Within vdW-DF3-opt1, MgZn₃S₂SeTe [Pm, #6] is found to have an electron effective mass m* of 0.13 m0.